Computed values

formula	space group	system	functional	remark	relaxed work of separation (both faces together) [J/m²]
Ir	Fm-3m	cleavage through a sheet of Ta on Ir sites in the (111) plane, 3.91 Ta per nm² or 1 per 4 primitive cells of the plane, neutral cell, cut between atomic planes 2.22 Å apart	RPBE on rescaled r2SCAN geometries	not checked against measurements	4.39